DFT results

At the r2SCAN level, La₂Cu₃Al₅ [P4mm] shows an E_f of -0.46 eV per atom.
According to r2SCAN+rVV10, Cu3VSeS3 [Pmn21] has an E_f of -0.57 eV per atom.